First-principles data

| Crystal | Case | Functional | Remark | Harmonic free energy of adsorption at 10 Pa and 200 °C [eV] | Harmonic free energy of adsorption at 10 Pa and 300 °C [eV] | Harmonic free energy of adsorption at 10 Pa and 400 °C [eV] |
|---|---|---|---|---|---|---|
| RhCl(PF₃)₂/Rh(211) adsorption system | - | r²SCAN+rVV10//rev-vdW-DF2 | the same calculation in rev-vdW-DF2 missed its lab check on binding energies; a bond is so stretched that an adsorbate may be little more than its pieces; some starts fell apart, so it may be short-lived; the slab's lower magnetic state isn't used | -3.43 | -3.15 | -2.87 |
| AlH₂I adsorbate on the Al/Sc-terminated Al₃Sc(111) facet | - | RPBE//rev-vdW-DF2 | the same calculation in rev-vdW-DF2 missed its lab check on binding energies; some starts fell apart, so it may be short-lived | 0.09 | 0.34 | 0.59 |
| CH₂CO/Ru(101̄5) adsorption system | - | RPBE//rev-vdW-DF2 | the same calculation in rev-vdW-DF2 missed its lab check on binding energies | 0.11 | 0.39 | 0.67 |
| SiBr2I2 adsorbed on Si-terminated hexagonal MoSi2(10-11) | - | optB88-vdW//rev-vdW-DF2 | the same calculation in rev-vdW-DF2 missed its lab check on binding energies | 0.57 | 0.85 | 1.12 |
| CH₂CH₂CH₂CH₂CH₂ ring adsorbed on N/Ti-terminated TiN(100) | - | rev-vdW-DF2 | this method missed its lab check on binding energies | 0.70 | 0.94 | 1.17 |
| AlHCl₂/Ni(111) adsorption system | - | rev-vdW-DF2 | this method missed its lab check on binding energies; some starts fell apart, so it may be short-lived | -0.49 | -0.25 | 0.00 |
| adsorbed TaCl₅ on Al-terminated Al₃Ta(110) | - | RPBE//rev-vdW-DF2 | the same calculation in rev-vdW-DF2 missed its lab check on binding energies | 0.45 | 0.72 | 0.99 |
| CH₃* on Si-terminated IrSi(011) (setting with b < a < c) | - | rev-vdW-DF2 | this method missed its lab check on binding energies | -1.47 | -1.24 | -1.01 |
| CH₂CHOH/Mo(110) adsorption system | - | RPBE//rev-vdW-DF2 | the same calculation in rev-vdW-DF2 missed its lab check on binding energies | 0.49 | 0.77 | 1.05 |
| C₆H₆/Ir(111) adsorption system | - | optB88-vdW//rev-vdW-DF2 | the same calculation in rev-vdW-DF2 missed its lab check on binding energies | -0.69 | -0.41 | -0.13 |
| RhF₆ adsorption on Si-terminated MnP-type RhSi(011), axes ordered b < a < c | - | rev-vdW-DF2 | this method missed its lab check on binding energies | -5.09 | -4.86 | -4.62 |
| adsorbed C₂H₄ on Al-terminated RuAl(100) | - | optB88-vdW//rev-vdW-DF2 | the same calculation in rev-vdW-DF2 missed its lab check on binding energies | 0.17 | 0.42 | 0.66 |
| AlCl₃ adsorbate on the Al/Ni-terminated NiAl(110) facet | - | optB88-vdW//rev-vdW-DF2 | the same calculation in rev-vdW-DF2 missed its lab check on binding energies | -0.49 | -0.25 | 0.00 |
| SiCl₄* on Si-terminated t-WSi₂(112) | - | optB88-vdW//rev-vdW-DF2 | the same calculation in rev-vdW-DF2 missed its lab check on binding energies | 0.66 | 0.89 | 1.11 |
| CH₃OH adsorbate on the Al/Ir-terminated IrAl(110) facet | - | optB88-vdW//rev-vdW-DF2 | the same calculation in rev-vdW-DF2 missed its lab check on binding energies | 0.36 | 0.60 | 0.83 |
| Al(CH₃)₂F adsorbate on the Al/Rh-terminated RhAl(110) facet | - | optB88-vdW//rev-vdW-DF2 | the same calculation in rev-vdW-DF2 missed its lab check on binding energies | -0.26 | 0.03 | 0.31 |
| adsorbed SiCl₃F on Si-terminated Mo₃Si(110) | - | rev-vdW-DF2 | this method missed its lab check on binding energies | 0.80 | 1.03 | 1.27 |
| C₂H₄ adsorbed on θ-CuAl₂(001) with Al termination | - | r²SCAN+rVV10//rev-vdW-DF2 | the same calculation in rev-vdW-DF2 missed its lab check on binding energies | -0.22 | 0.03 | 0.28 |
| SiBrCl₃/TiSi(210) adsorption system (Si-terminated surface, crystal axes chosen so that b < c < a) | - | optB88-vdW//rev-vdW-DF2 | the same calculation in rev-vdW-DF2 missed its lab check on binding energies | 0.50 | 0.75 | 0.99 |
| adsorbed CH₃NCH₂ on Si-terminated NbSi₂(101̄2) | - | r²SCAN+rVV10//rev-vdW-DF2 | the same calculation in rev-vdW-DF2 missed its lab check on binding energies | -0.56 | -0.28 | 0.00 |
| Ni(PF₃)₄ on the Ni/Si-terminated NiSi(010) surface (b < a < c setting) | - | optB88-vdW//rev-vdW-DF2 | the same calculation in rev-vdW-DF2 missed its lab check on binding energies; the surface itself rearranges | 0.80 | 1.07 | 1.34 |
| adsorbed SiF₂ on Si-terminated TaSi₂(101̄2) | - | rev-vdW-DF2 | this method missed its lab check on binding energies | -0.48 | -0.24 | 0.01 |
| CH₃CHCH₂ on Ni-terminated δ-Ni₂Si(100), axes b < a < c | - | RPBE//rev-vdW-DF2 | the same calculation in rev-vdW-DF2 missed its lab check on binding energies | 0.66 | 0.91 | 1.16 |
| HBr adsorbed on Si-terminated Mo5Si3(110) | - | r²SCAN+rVV10//rev-vdW-DF2 | the same calculation in rev-vdW-DF2 missed its lab check on binding energies | 0.68 | 0.89 | 1.09 |
| Ru(chd)(CO)3 adsorbed on Ru/Si-terminated CsCl-type RuSi(110) | chd: 1,3-cyclohexadiene | optB88-vdW//rev-vdW-DF2 | the same calculation in rev-vdW-DF2 missed its lab check on binding energies | 0.60 | 0.88 | 1.15 |
| SiCl₄ adsorbate on the Co/Si-terminated CoSi₂(110) facet | - | r²SCAN+rVV10//rev-vdW-DF2 | the same calculation in rev-vdW-DF2 missed its lab check on binding energies | 0.66 | 0.89 | 1.12 |
| SiHCl₃ adsorbate on the Co/Si-terminated CoSi(100) facet | - | r²SCAN+rVV10//rev-vdW-DF2 | the same calculation in rev-vdW-DF2 missed its lab check on binding energies; a pose with a barely broken bond is lower; some starts fell apart, so it may be short-lived; the slab's lower magnetic state isn't used | 0.00 | 0.25 | 0.50 |
| Mo/N-terminated β-Mo₂N(001) with adsorbed HCl | - | optB88-vdW//rev-vdW-DF2 | the same calculation in rev-vdW-DF2 missed its lab check on binding energies; some starts fell apart, so it may be short-lived | 0.51 | 0.70 | 0.89 |
| CH3NCH2 adsorbed on Al/Co-terminated CoAl(110) | - | r²SCAN+rVV10//rev-vdW-DF2 | the same calculation in rev-vdW-DF2 missed its lab check on binding energies; the slab's lower magnetic state isn't used | -1.01 | -0.73 | -0.45 |
| SiI2 adsorbed on Si/Ti-terminated Ti5Si3(0001) | - | r²SCAN+rVV10//rev-vdW-DF2 | the same calculation in rev-vdW-DF2 missed its lab check on binding energies; run without spin, with rev-vdW-DF2's change with spin added; the program warned about an electronic state; some starts fell apart, so it may be short-lived | -2.86 | -2.59 | -2.32 |
| TaF₃ on N-terminated ε-TaN(101̄1) | - | rev-vdW-DF2 | this method missed its lab check on binding energies | -3.48 | -3.20 | -2.93 |